{"formula": "α-MoB₂", "case": "copper-on-molybdenum substitution, dopant: Cu, 25%", "xc": "LDA (VWN)", "electronic density of states near the Fermi level (within about 0.4 eV) [states/eV per atom]": 0.436}
{"formula": "Ca2Ag", "sg": "Pnma", "case": "(110) surface, 7.1 Å film", "xc": "hybrid DFT (HSE06)", "electronic density of states near the Fermi level (within about 0.2 eV) [states/eV per atom]": 0.705}
{"formula": "tetragonal Zr₄N₃", "sg": "I4/mmm, No. 139", "xc": "hybrid DFT (HSE06)", "theoretical VBM–CBM gap [eV]": 0.00}
{"formula": "monoclinic In₂TeS₄", "sg": "C2/m, No. 12", "xc": "HSE06+D3", "theoretical VBM–CBM gap [eV]": 1.72}
{"formula": "tetragonal Pt₉Pd₂Zn", "sg": "P4/mmm, No. 123", "case": "neutral platinum vacancy (site 3 of 4), 48-atom supercell, referenced to the pure elements", "xc": "r2SCAN+SOC", "remark": "doubtful: it includes the strain energy of another functional's geometry", "E_f [eV]": 1.20}
{"formula": "hexagonal Zr₅TaC₂N₄", "sg": "P6̄m2, No. 187", "case": "neutral tantalum vacancy, 48-atom supercell, referenced to the pure elements", "xc": "DFT (r2SCAN)", "E_f [eV]": 3.79}
{"formula": "(010) monoclinic SnGe₄Si surface", "sg": "Cm, No. 8", "case": "slab thickness 6.1 Å, H-passivated", "xc": "HSE12s", "E_vac − E_VBM [eV]": 4.98}
{"formula": "Ta2W", "case": "(001) film, about 10 Å thick", "xc": "hybrid DFT (HSE06)", "theoretical VBM–CBM gap [eV]": 0.00}
{"formula": "thortveitite (Sc₂Si₂O₇)", "sg": "C2/m, No. 12", "case": "lead-on-silicon substitution, 1 out of 6", "xc": "DD-r2SCANH", "theoretical maximum gap around the Fermi energy [eV]": 6.145, "theoretical ε(lowest unoccupied) − ε(highest occupied) [eV]": 6.145}
{"formula": "cubic ordered Sr₀.₇₅Ca₀.₂₅O", "sg": "Pm3̄m, No. 221", "case": "neutral calcium-on-strontium antisite, 32-atom supercell, referenced to the pure elements", "xc": "r2SCAN+rVV10", "E_f [eV]": -0.38}
{"formula": "MgPbF6", "sg": "R-3", "case": "(11-20) surface, 13.3 Å film", "xc": "DFT-PBEsol", "specific surface energy [J m⁻²]": 0.63}
{"formula": "VMo₄Si₃", "case": "(101)-oriented slab, film thickness ~11 Å, plane indexed on the ordered lattice", "xc": "DFT-PBEsol", "electronic density of states near the Fermi level (within about 0.2 eV) [states/eV per atom]": 0.847}
{"formula": "(110) tetragonal Pt₈Ga surface", "sg": "I4/mmm, No. 139", "case": "d_slab = 11.7 Å", "xc": "DFT (r2SCAN)", "specific surface energy [J m⁻²]": 1.99}
{"formula": "cubic TaMn₄Ga", "sg": "F4̄3m, No. 216", "case": "neutral gallium vacancy, 24-atom supercell, referenced to the pure elements", "xc": "MACE-MPA-0 (machine-learned potential)", "E_f [eV]": 3.00}
{"formula": "tetragonal Mn₃Ni₂", "sg": "P4/mmm, No. 123", "xc": "DFT-PBEsol", "remark": "doubtful", "magnetic moment per atom [μ_B/atom]": 1.82}
{"formula": "tetragonal Pd₃Se₄", "sg": "I4₁/amd, No. 141", "case": "tellurium-on-selenium substitution, 1 out of 16", "xc": "HSE12s", "electronic density of states near the Fermi level (within about 0.4 eV) [states/eV per atom]": 0.348}
{"formula": "InAlGaN3", "sg": "Pmn21", "xc": "SCAN+rVV10", "remark": "doubtful: it includes the strain energy of another functional's geometry", "enthalpy of mixing ΔH_mix from the Pmn21 end members InGa₂N₃ and InAl₂N₃ [meV per atom]": -8.629}
{"formula": "Fe3B2", "sg": "P4/mbm", "case": "Ni substituting for Fe (4-fold site), 1 in 24", "xc": "DFT-PBEsol", "electronic density of states near the Fermi level (within about 0.4 eV) [states/eV per atom]": 0.786, "spin polarisation near the Fermi level [%]": -19.54, "cell spin magnetic moment [μB]": 39.08, "largest atomic spin magnetic moment [μB]": 1.923}
{"formula": "trigonal PdSn₆Bi₂", "sg": "P31m, No. 157", "case": "cadmium-on-bismuth substitution, 1 out of 6", "xc": "DFT-PBEsol", "electronic density of states near the Fermi level (within about 0.4 eV) [states/eV per atom]": 0.439}
{"formula": "tetragonal Sc₂NbSi₂", "sg": "P4/mbm, No. 127", "xc": "SevenNet-l3i5 (machine-learned potential)", "mean atomic volume [Å³/atom]": 18.3}
{"formula": "hexagonal CaNi₄Ga₆", "sg": "P6̄m2, No. 187", "xc": "DFT (r2SCAN)", "electronic density of states near the Fermi level (within about 0.4 eV) [states/eV per atom]": 0.375, "Hill-averaged shear modulus GH [GPa]": 49.35, "Hill Young's modulus EH [GPa]": 129.9, "elastic stiffness c11 [GPa]": 179.7, "elastic stiffness c12 [GPa]": 91.67, "elastic stiffness c13 [GPa]": 80.82}
{"formula": "monoclinic InAl₄PAs₄", "sg": "Cm, No. 8", "xc": "DFT (r2SCAN)", "mean atomic volume [Å³/atom]": 23.4}
{"formula": "(010) orthorhombic La₂PtCuGe₄ surface", "sg": "Amm2, No. 38", "case": "d_slab = 10.9 Å", "xc": "DFT (r2SCAN)", "electronic density of states near the Fermi level (within about 0.2 eV) [states/eV per atom]": 0.416}
{"formula": "(100) tetragonal Ra₂TeF₂ surface", "sg": "I4/mmm, No. 139", "case": "d_slab = 4.4 Å", "xc": "HSE12s", "theoretical Eg^dir [eV]": 2.238}